## VCoSi (F-43m)
AM05 results
remark: doubtful: it includes the strain energy of another functional's geometry
formation energy per atom: -0.60 eV per atom